r2SCAN predicts that B2 IrAl [No. 221] (at 8 GPa) has a direction-averaged Drude plasma frequency of 4.361 eV and a direction-averaged ρλ of 24.21 10⁻¹⁶ Ω m². PBE gives B2 BePd [No. 221] a direction-averaged Drude plasma frequency of 7.050 eV and a direction-averaged ρλ of 7.871 10⁻¹⁶ Ω m².